Within AM05, a neutral Ti interstitial in ScZrTi2P2 (space group I4mm) (30-atom cell, from the pure elements) (remark: doubtful: it includes the strain energy of another functional's geometry) is found to have a ΔEf of 4.77 eV.